Q: What does r2SCAN+rVV10 with HSE06 band edges give for the CuPd(110)–PbF2(111) (fluorite type) interface?
A: The Schottky barrier to the conduction band is 2.67 eV.

Q: What does r2SCAN+rVV10 with HSE06 band edges give for the WSi2(001)/CuPN2(101) interface (remark: this method failed a lab check: a barrier's change between two metals on one substrate)?
A: The Schottky barrier to the conduction band is 2.04 eV and the Schottky barrier to the valence band is 1.25 eV.

Q: What does r2SCAN+rVV10 with HSE06 band edges give for single-layer MoTe2/CoSi2(110) (remark: this method failed a lab check: a barrier's change between two contacts, against spectra)?
A: The Schottky barrier to the conduction band is 0.516 eV and the Schottky barrier to the valence band is 0.859 eV.

Q: What does r2SCAN+rVV10 with HSE06 band edges give for the Ag(001)–LiTaO3(10−10) (lithium niobate type) interface?
A: The Schottky barrier to the conduction band is 1.49 eV.